First-principles data

At the r²SCAN level, CaYO4B (space group Pnma) shows a shear modulus of 50.1 GPa, a Young's modulus of 129 GPa, a Poisson ratio of 0.29, a density of 3.77 g/cm³, a hydrostatic bulk modulus of 100 GPa and a universal anisotropy index of 0.60.
According to r²SCAN, Rh5IrPd2 (space group I4/mmm) has a shear modulus of 128 GPa, a Young's modulus of 330 GPa, a Poisson ratio of 0.29, a density of 13.6 g/cm³, a hydrostatic bulk modulus of 259 GPa and a universal anisotropy index of 0.24.